Calculated properties

| formula | space group | system | theory | calculated band gap [eV] | expt. |
|---|---|---|---|---|---|
| ordered In0.4Al0.6Sb (010) surface | Imm2, No. 44 | 11.1 Å thick layer | r2SCAN+rVV10 | 0.84 | - |
| FeCo2Ni (110) surface | P4mm, No. 99 | 3.5 Å thick layer | HISS | 0.00 | - |
| TiRu3Al2 | - | thin film exposing the (010) face, thickness ≈ 13 Å, indexed as {110} in the underlying cubic cell, Ga substituted for the outermost Al | HSE03 | 0.00 | - |
| MgCdZn2Se4 (010) surface | Cm, No. 8 | 8.2 Å thick layer | HISS | 3.27 | - |
| Ti5S4 (110) surface | I4/m, No. 87 | 13.2 Å thick layer | PBEsol+DMFT | 0.00 | - |
| Hf3MoRu2 (110) surface | P4/mmm, No. 123 | 6.8 Å thick layer | HSE06 | 0.00 | - |
| Ir2Pt (100) surface | I4/mmm, No. 139 | 6.8 Å thick layer | HSEsol+SOC | 0.00 | - |
| Cs2GeF2Br3Cl | Fmm2, No. 42 | - | r2SCAN | 2.61 | - |
| Sr3Al2Ge2 | Immm | - | HSE06 | 0.00 | - |
| Na4C4P3N | Fmm2, No. 42 | - | HSE06 | 3.86 | - |
| YAgSn | - | (10-10) film, about 8 Å thick, with Au for the outermost Ag | LDA | 0.00 | - |
| CsRbMgMnF6 | Pmmm, No. 47 | - | HSE06 | 5.44 | - |
| YScTa2O8 | P2, No. 3 | - | r2SCAN | 4.67 | - |
| CsCl-type VRu | - | - | HSE06 | 0.00 | band gap = 0 eV (CsCl type, a metal, no gap) |
| K2PbSnAs2 | P3m1, No. 156 | - | HSE06 | 0.63 | - |
| In6P5As (100) surface | C2, No. 5 | 6.3 Å thick layer | PBEsol | 0.46 | - |